Computed values

Formula	Symmetry	Case	Theory	Remark	Result
SnAgMg	I4/mmm	(110) slab, slab thickness = 4.5 Å	DFT-r2SCAN	-	E_surf 0.63 J/m^2
Nb2Ti2C3N	R-3m	-	DFT-r2SCAN	-	volume per atom 10.6 A^3/atom
AlInCu2Te4	I-42m	-	DFT-PBEsol	-	lowest ω_opt(Γ) (< 0 if imaginary) 48.38 cm-1
InGa3As3Sb	Pm	neutral Sb-on-As antisite (next to 3 Ga and 1 In), 32-atom cell, from the pure elements	PET-OMAD-S (machine-learned potential)	-	energy of formation 0.28 eV
PdSeO3	-	H on the O site (H(O)) (3-fold site) in a sheet, site fraction 1/18	DFT-HSE06	doubtful: it relaxed to a cell whose proportions differ from the given one's by over 8%	CBM depth below vacuum 4.36 eV
SrN6	Fddd	(010) surface, 8.6 Å film	TPSS	doubtful: it includes the strain energy of another functional's geometry	E_surf 0.27 J/m^2
TaHf2S3Te3	-	Bi on the Te site (Bi(Te)) (site 2 of 3) in a sheet, site fraction 1/9	HSE12s	doubtful	electron work function 4.58 eV
Mg5Au3	I4/mcm	-	PET-OMat-S (machine-learned potential)	-	stiffness matrix element C44 7.67 GPa; Hill-averaged Poisson ratio 0.369; longitudinal wave velocity of the polycrystalline aggregate 3.455 km/s; polycrystalline shear wave velocity 1.575 km/s; elastic Debye temperature θD 197.3 K
Rh2Cr	Cmcm	(001) slab, slab thickness = 10.5 Å	DFT-PBEsol	-	DOS near EF (about ±0.2 eV) 1.216 states/eV per atom
GaCoFeRu	F-43m	Ni on the Co site (Ni(Co)), site fraction 1/8	BEEF-vdW	-	DOS near EF (about ±0.4 eV) 0.704 states/eV per atom; spin polarization near EF 12.47 %; total spin magnetic moment of the cell 35.22 Bohr magnetons; maximum local spin moment 2.812 Bohr magnetons
PtZr4Si	P4/mcc	-	mBEEF	-	theoretical band gap Eg 0.00 eV
CdB2	P6/mmm	-	SevenNet-0 (machine-learned potential)	doubtful: it relaxed to a cell whose proportions differ from the given one's by over 8%	volume per atom 11.1 A^3/atom
PbK2SSe	P2_1/m	(010) slab, slab thickness = 10.8 Å	DFT-r2SCAN	-	CBM depth below vacuum 2.35 eV
Rh4IrSr2Sb3	P-4m2	neutral vacancy on the Sb sublattice (V(Sb)) (5-fold site), supercell size: 30 atoms	DFT-r2SCAN	-	DOS near EF (about ±0.4 eV) 0.640 states/eV per atom
Ba2GeO2Te2	P2_1/m	(010) slab, slab thickness = 6.4 Å	DFT-PBEsol	-	average nearest-neighbor distance 2.217 Å; slab thickness between the outermost nuclei 5.157 Å; shortest interatomic distance d_min 1.767 Å
ZnCdSeTe	P1	neutral vacancy on the Zn sublattice (V(Zn)) (site 2 of 4), supercell size: 32 atoms	PBEsol+D3(BJ)	-	theoretical largest energy gap near the Fermi level 0.838 eV; theoretical energy gap between occupied and unoccupied states 0.000 eV
Y3LaS6	P2_1/m	(010) slab, slab thickness = 6.0 Å	SG4	-	ionization potential (IP) 5.70 eV
HfSc2Ba3O9	P-3m1	neutral Hf-on-Sc antisite (Hf(Sc)), 30 atoms per supercell, pure elements as reference	PET-OMat-S (machine-learned potential)	-	energy of formation -2.93 eV
Sn3Ca12SiO4	P4/mmm	-	MACE-MPA-0 (machine-learned potential)	doubtful: the cell and its end members may not have kept one structure	ΔH_mix relative to Ca3SiO (Pnma) and Ca3SnO (Pnma) 0.335 meV/atom
CuPtBa	P-6m2	Sr on the Ba site (Sr(Ba)), site fraction 1/8	DFT (LDA)	doubtful: it includes the strain energy of another functional's geometry	substitutional energy -0.08 eV
YSc5InN7	Cm	neutral Y-on-Sc antisite (site 3 of 5), 28-atom cell	PBE0-1/3	-	theoretical largest energy gap near the Fermi level 2.883 eV; theoretical energy gap between occupied and unoccupied states 2.883 eV
ScLu2Mg3N3O3	C2/m	-	DFT-PBEsol	-	volume per atom 11.3 A^3/atom
Cu2V	I4/mmm	-	PET-OMat-S (machine-learned potential)	-	Voigt–Reuss–Hill shear modulus 47.89 GPa; Young's modulus (Voigt–Reuss–Hill average) 130.2 GPa; stiffness matrix element C11 236.1 GPa; stiffness matrix element C12 88.79 GPa; stiffness matrix element C13 136.2 GPa; stiffness matrix element C33 199.5 GPa
ZrPbK2Se4	P2/m	As on the Se site (As(Se)) (6-fold site), site fraction 1/16	DFT-r2SCAN	doubtful	substitutional energy 1.94 eV
Sn4Pb4SeS5Te2	Fmm2	-	PET-OMat-S (machine-learned potential)	-	frequency of the highest optical mode at Γ in the computed cell 209.4 cm-1
Ga2Se5	C2/m	2D sheet, 1 ML	r2SCAN+D3(BJ)	-	cleavage energy Ecl 0.29 J/m^2
LaO3	Cmcm	(001) slab, slab thickness = 10.4 Å	HISS	doubtful: the cell's symmetry or starting geometry may have kept it from a lower structure	DOS near EF (about ±0.2 eV) 0.221 states/eV per atom
CuAgW	I4mm	-	SevenNet-l3i5 (machine-learned potential)	-	bulk modulus B0 170 GPa
PdNaKS2	Cmc2_1	-	DFT-HSE06	-	theoretical largest energy gap near the Fermi level 2.256 eV; theoretical energy gap between occupied and unoccupied states 2.256 eV
MnNi2	I41/amd	(001) surface, 10.8 Å film	r2SCAN+rVV10	-	DOS near EF (about ±0.2 eV) 0.659 states/eV per atom; maximum local spin moment 4.022 Bohr magnetons
Cu4Mg2Ca	I4/mmm	(100) slab, slab thickness = 16.4 Å	DFT (LDA)	doubtful: it includes the strain energy of another functional's geometry	E_surf 1.32 J/m^2
Na2TcI6	R-3	Br substituting for I, 1 in 24	rVV10	-	DOS near EF (about ±0.4 eV) 0.844 states/eV per atom